DFT results

Pt2Mo-type VNi2 [Immm], neutral vanadium vacancy (Vac_V), 27-atom cell, Ni-rich
functional: DFT-PBEsol
defect formation energy: 2.09 eV